Se [P3121], -1.6% biaxial strain in the (0001) plane by PBE+D3(BJ) => energy difference ΔE with respect to the unstrained lattice 1.440 meV atom⁻¹, half-trace of the in-plane stress tensor (compression negative) -0.555 GPa
tungsten selenide WSe2, two-dimensional structure, +3% biaxial strain in its plane by Stillinger-Weber (force field) => energy difference ΔE with respect to the unstrained lattice 25.68 meV atom⁻¹, mean normal membrane stress (tension positive) 4.141 N/m